[LDA] Ni4AgZn5 (P4/mmm), +0.75% uniaxial strain along [110]: D(E) averaged from about 0.2 eV below to about 0.2 eV above E_F = 0.362 states/eV per atom
[GGA-PBEsol] kappa-Fe3AlC (Pm-3m): D(E) averaged from about 0.2 eV below to about 0.2 eV above E_F = 1.013 states/eV per atom, degree of spin polarisation around E_F = -49.89 %, maximum site-projected spin moment = 1.028 μB
[revPBE] TiIrSi2 (No. 47): D(E) averaged from about 0.2 eV below to about 0.2 eV above E_F = 0.535 states/eV per atom, mean Fermi speed = 4.359 10⁵ m/s
[WC] Ba2BiNbO6 (No. 123), lattice fixed to that of Pb2BiNbO6: D(E) averaged from about 0.2 eV below to about 0.2 eV above E_F = 0.135 states/eV per atom
[WC] MnFePd3Ni3 (No. 99): D(E) averaged from about 0.2 eV below to about 0.2 eV above E_F = 0.704 states/eV per atom, degree of spin polarisation around E_F = -48.34 %, maximum site-projected spin moment = 3.496 μB
[r²SCAN] C49 HfSi2 (Cmcm): D(E) averaged from about 0.2 eV below to about 0.2 eV above E_F = 0.218 states/eV per atom, relative energy E_rel (reference: Fddd structure) = -79.49 meV/atom
[optB88-vdW] PtPdTe4 (C2/m), +1.6% biaxial strain in the (001) plane, other dimensions held: D(E) averaged from about 0.2 eV below to about 0.2 eV above E_F = 0.452 states/eV per atom
[GGA-PBEsol] zincblende gallium bismuthide, under uniaxial strain of +1% in the [110] direction: D(E) averaged from about 0.2 eV below to about 0.2 eV above E_F = 0.099 states/eV per atom, E_strain = 0.461 meV/atom, σ_uniaxial (tensile > 0) = 0.531 GPa
[vdW-DF-C09] D022 tantalum trialuminide (No. 139), at a pressure of 8 GPa: D(E) averaged from about 0.2 eV below to about 0.2 eV above E_F = 0.138 states/eV per atom
[vdW-DF-C09] iron platinum (No. 166): D(E) averaged from about 0.2 eV below to about 0.2 eV above E_F = 0.795 states/eV per atom, mean Fermi speed = 4.288 10⁵ m/s, degree of spin polarisation around E_F = -52.18 %, maximum site-projected spin moment = 2.878 μB; vs measured: FePt (CuAuI type, P4/mmm): ordered moment = 2.8 μB (for Fe, 300 K, ordered, moment parallel to c, neutron diffraction)
[r²SCAN] hcp yttrium (No. 194), at a pressure of 4.5 GPa: D(E) averaged from about 0.2 eV below to about 0.2 eV above E_F = 1.753 states/eV per atom
[GGA-PBEsol] Ba2HfTe4 (No. 139), +2.4% biaxial strain parallel to (001) (remark: doubtful): D(E) averaged from about 0.2 eV below to about 0.2 eV above E_F = 0.117 states/eV per atom
[GGA-PBEsol] Ge3Si2C (P3m1), +2% biaxial strain in the (11-20) plane: D(E) averaged from about 0.2 eV below to about 0.2 eV above E_F = 0.095 states/eV per atom, E_strain = 8.755 meV/atom, half-trace of the in-plane stress tensor (compression negative) = 3.857 GPa
[LDA] Sn2CGe (Pmn21): D(E) averaged from about 0.2 eV below to about 0.2 eV above E_F = 0.087 states/eV per atom
[LDA] cobalt monogermanide (No. 221): D(E) averaged from about 0.2 eV below to about 0.2 eV above E_F = 0.939 states/eV per atom, mean Fermi speed = 2.893 10⁵ m/s, degree of spin polarisation around E_F = -46.54 %, maximum site-projected spin moment = 0.561 μB
[r²SCAN] AlW2Mo3 (Pm), -1% biaxial strain in the (100) plane: D(E) averaged from about 0.2 eV below to about 0.2 eV above E_F = 0.488 states/eV per atom, E_strain = 4.692 meV/atom, half-trace of the in-plane stress tensor (compression negative) = -4.750 GPa